{"compound": "Dy2S3", "space_group": "Pnma", "system": "at T = 300 K", "method": "r²SCAN", "κL along a in a single 100 nm grain [W/m-K]": 2.1, "κL along b in a single 100 nm grain [W/m-K]": 3.3, "κL along c in a single 100 nm grain [W/m-K]": 2.0}
{"compound": "LaYS3", "space_group": "Pnma", "system": "at T = 600 K", "method": "r²SCAN", "κL along a in a single 100 nm grain [W/m-K]": 1.0, "κL along b in a single 100 nm grain [W/m-K]": 1.7, "κL along c in a single 100 nm grain [W/m-K]": 0.82}
{"compound": "LuSF", "space_group": "R-3m", "system": "at T = 300 K", "method": "r²SCAN", "κL along a in a single 100 nm grain [W/m-K]": 4.0, "κL along b in a single 100 nm grain [W/m-K]": 4.0, "κL along c in a single 100 nm grain [W/m-K]": 3.4}
{"compound": "SrSc2Si3O10", "space_group": "P21/m", "system": "at T = 600 K", "method": "r²SCAN", "κL along a in a single 100 nm grain [W/m-K]": 2.6, "κL along b in a single 100 nm grain [W/m-K]": 2.5, "κL along c in a single 100 nm grain [W/m-K]": 2.6}
{"compound": "Y2TeO6", "space_group": "P212121", "system": "at T = 600 K", "method": "r²SCAN", "κL along a in a single 100 nm grain [W/m-K]": 2.0, "κL along b in a single 100 nm grain [W/m-K]": 1.9, "κL along c in a single 100 nm grain [W/m-K]": 1.9}
{"compound": "Ba2Sn", "space_group": "Pnma", "system": "at 300 K", "method": "r²SCAN", "κL along a in a single 100 nm grain [W/m-K]": 0.62, "κL along b in a single 100 nm grain [W/m-K]": 0.66, "κL along c in a single 100 nm grain [W/m-K]": 0.66}
{"compound": "Cs4Co3F10", "space_group": "P-1", "system": "at 300 K", "method": "r2SCAN+U", "κL along a in a single 100 nm grain [W/m-K]": 0.77, "κL along b in a single 100 nm grain [W/m-K]": 0.55, "κL along c in a single 100 nm grain [W/m-K]": 0.77}
{"compound": "CaPdSeO6", "space_group": "P312", "system": "at 600 K", "method": "r²SCAN", "κL along a in a single 100 nm grain [W/m-K]": 7.1, "κL along b in a single 100 nm grain [W/m-K]": 7.1, "κL along c in a single 100 nm grain [W/m-K]": 2.3}